{"formula": "Fe1 Pd2", "sg": "Immm", "xc": "r2SCAN", "maximum ρλ over the transport axes [×10⁻¹⁶ Ω m²]": 14.2, "current spin polarization [%]": 46}
{"formula": "Ba1 O3 Pd1", "sg": "P63mc", "xc": "r2SCAN", "conduction-band effective mass [m_0]": 2.00}
{"formula": "Cl6 Hg1 Pu1 Sn1", "sg": "P312", "xc": "r2SCAN+rVV10", "electron effective mass in the ab plane [m_0]": 4.0, "electron effective mass along the c axis [m_0]": 2.0}
{"formula": "La2 O1 Sc1 Sn1", "sg": "P4/mmm", "xc": "r2SCAN", "ε_1 at 633 nm": 2.5, "imaginary part of the relative permittivity at 633 nm": 14}
{"formula": "Bi1 Fe1 O6 Sr2", "sg": "P21/c", "xc": "r2SCAN+U", "mean atoms-in-molecules (AIM) basin volume for Sr [Å³]": 16.0, "mean atoms-in-molecules (AIM) basin volume for Bi [Å³]": 12.2, "mean atoms-in-molecules (AIM) basin volume for Fe [Å³]": 7.5, "mean atoms-in-molecules (AIM) basin volume for O [Å³]": 13.5}
{"formula": "Er2Zn(SO4)2(TeO3)2", "sg": "P-1", "xc": "r2SCAN shifted to the HSE06 gap", "remark": "4f levels left out", "direct absorption edge (α = 1 μm⁻¹) [eV]": 5.96, "computed optical absorption onset relative to E_g [eV]": 0.13, "direct absorption edge (α = 10 μm⁻¹) [eV]": 5.98, "α_dir(589 nm) [per μm]": 0.00, "ideal PCE at 0.5 μm absorber thickness (direct transitions only) [%]": 0.0}
{"formula": "La6Ir2PtAu3", "sg": "C2/m", "xc": "r2SCAN", "L*": 80, "colour parameter a*": 13, "b* coordinate in CIELAB colour space": 30, "C*": 32}
{"formula": "Ag1 Al1 Hg2 S4", "sg": "I-42m", "xc": "r2SCAN", "ΔE_hull [meV/atom]": 22, "cohesive energy of the solid [eV per atom]": 2.96, "mass density [g/cm³]": 5.86, "formation energy per atom including spin-orbit coupling [eV per atom]": -0.561}
{"formula": "Ca2TbUO6", "sg": "R3", "xc": "HSE06", "remark": "4f levels left out", "computed minimum direct band gap [eV]": 4.05}
{"formula": "Ir2 Pt1 Zn6", "sg": "P6/mmm", "case": "Mössbauer hyperfine parameters of 193Ir", "xc": "r2SCAN", "Ir Mössbauer shift δ (w.r.t. Ir metal) [mm/s]": -0.89}
{"formula": "Ga2 Pt3 Y1", "sg": "P6/mmm", "xc": "r2SCAN", "electric field gradient V_zz at Ga [×10²¹ V/m²]": -8.25, "Ga quadrupolar asymmetry parameter η_Q": 0.00, "abs(C_Q) for Ga [MHz]": 34.1, "highest Ga NQR frequency [MHz]": 17.1}
{"formula": "Br6 Hf1 Te4", "sg": "P-1", "xc": "r2SCAN+rVV10", "electric field gradient V_zz at Hf [×10²¹ V/m²]": -7.15, "Hf quadrupolar asymmetry parameter η_Q": 0.10, "abs(C_Q) for Hf [MHz]": 582, "highest Hf NQR frequency [MHz]": 125}